Simulation summary

Compound & Space group & System & Theory & Electronic density of states near the Fermi level (within about 0.4 eV) [states/eV per atom] \\
\hline
dihafnium sulfide (Hf2S) & P6_3/mmc & substitutional gold on the hafnium site (AuHf), 1 out of 16 & SG4 & 0.483 \\
trigonal BaSi2 & P-3m1 & Ca substituting for Ba, 16.7% Ca & r2SCAN+D4 & 0.251 \\